Calculated properties

- LaAu2Li2 (No. 139): GGA-PBEsol lowest zone-centre optic mode frequency (negative when imaginary) 65.00 cm-1
- Sn3Pt2S10 (No. 164): BEEF-vdW effective mass of electrons 0.73 m_e
- In7Te10 (No. 155), under 4.5 GPa pressure: HSE computed bandgap energy 1.57 eV
- LaAu4Sn (No. 216): r²SCAN density of electronic states g(E) within roughly 0.2 eV on either side of the Fermi level 0.373 states/eV per atom
- Mo4ReS6Te4 (No. 160): LDA (remark: doubtful: it includes the strain energy of another functional's geometry) ΔEf -0.62 eV atom⁻¹
- Mo4AlRuN2 (P-6m2), -1% uniaxial strain along [11-20]: r²SCAN V/N 12.6 Å3/atom
- Li2RaGeSe4 (No. 121): sX-LDA computed bandgap energy 1.96 eV
- Bi2GeO5 (No. 36), uniaxially strained by -3.6% along [010], zero transverse strain: GGA-PBEsol effective mass of electrons 0.47 m_e
- TiPd3SiGe (No. 187): GGA-PBEsol density of electronic states g(E) within roughly 0.2 eV on either side of the Fermi level 0.629 states/eV per atom
- AgI3 (No. 166): GFN1-xTB (tight binding) second-order elastic constant C11 31.61 GPa, second-order elastic constant C12 21.09 GPa, second-order elastic constant C13 39.31 GPa, second-order elastic constant C33 132.7 GPa, second-order elastic constant C44 0.35 GPa
- Sc4RhCo2Mg (No. 166): GGA-PBEsol ΔEf -0.39 eV atom⁻¹
- Ti3Se4Te2 (P-6m2), on the lattice of Mo3Se4Te2: mTASK density of electronic states g(E) within roughly 0.2 eV on either side of the Fermi level 0.478 states/eV per atom
- BaRh2Sn (No. 194): GGA-PBEsol V/N 24.6 Å3/atom
- CaSn2Se3 (No. 164): HSE computed bandgap energy 0.78 eV
- Ga5AlP5As (No. 156): r²SCAN effective mass of electrons 0.31 m_e
- C6H6Se6 (P21/c): r2SCAN+D3(BJ) average distance from the Se site to its first coordination shell 1.932 angstrom
- NbMoAuAl5 (No. 25): r2SCAN+D3(BJ)+SOC V/N 15.3 Å3/atom
- Pb3Zn2S2Te3 (No. 44): GGA-PBEsol V/N 33.0 Å3/atom
- CaO6Br2 (No. 15): r2SCAN+rVV10 ΔEf -0.80 eV atom⁻¹; vs observed: CaO6Br2 (phase not stated): formation enthalpy = -171.8 kcal/mol
- Zr2IrNi (Amm2): PBEsol+DMFT maximum PM-phase persistent d-shell moment 0.028 μ_B, largest instantaneous d-shell moment m_inst 1.031 μ_B, quasiparticle mass renormalization 1.044
- CrCu3 (No. 59): PBEsol+DMFT (remark: not the ground state) maximum PM-phase persistent d-shell moment 3.938 μ_B, largest instantaneous d-shell moment m_inst 4.082 μ_B
- NaInHfF6 (P312), +2% biaxial strain in the (10-10) plane: HSE (remark: doubtful) mh* (harmonic average over directions) 2.025 m_e
- LiSbO2 (No. 11): rev-vdW-DF2 mh* (harmonic average over directions) 1.085 m_e, Hill shear modulus 14.73 GPa, E_Hill 36.72 GPa, Poisson's ratio (Voigt–Reuss–Hill average) 0.246, polycrystalline longitudinal elastic wave velocity vl 3.080 km s⁻¹
- Mg4WTe3O16 (No. 5), -3% equibiaxial strain in (001), other strain components zero: r²SCAN average of the two in-plane principal stresses (tension taken as positive) -11.87 GPa
- Zr2Mo2CrC5 (No. 160): HSE net spin moment 0.20 Bohr magnetons per atom
- Ta8Sb (No. 139): r2SCAN+SOC density of electronic states g(E) within roughly 0.2 eV on either side of the Fermi level 0.942 states/eV per atom
- V3Ta2Al (No. 123), at the lattice parameters of V3W2Al: r²SCAN bulk modulus K 219 GPa
- SrMg2Ag2 (No. 139), at the lattice parameters of SrMg2Zn2: r²SCAN density of electronic states g(E) within roughly 0.2 eV on either side of the Fermi level 0.497 states/eV per atom
- Co3AgCu2Au2 (No. 160): HSE net spin moment 0.77 Bohr magnetons per atom
- LaZrPd6 (No. 123): MACE-MPA-0 (machine-learned potential) ΔEf -0.82 eV atom⁻¹
- TlAsP2S6 (No. 4), at the lattice parameters of TlSbP2S6: GGA-PBEsol mh* (harmonic average over directions) 1.293 m_e
- ruthenium tetroxide (No. 15), uniaxial strain ∥ [100]: +0.75%: HSE06+D3(BJ) strong-absorption onset (α = 10 μm⁻¹) 3.680 eV, power reflection coefficient at 589 nm 18.12 %, index of refraction at 589 nm 2.482, extinction coefficient at 589 nm 0.000, index of refraction at 193 nm 2.812, extinction coefficient at 193 nm 1.345